Computed values

At the rev-vdW-DF2 level, 3R-MoSe2 (space group R3m) (-0.5% biaxial strain in the (0001) plane) shows a strain perpendicular to the (0001) plane of 0.335 %.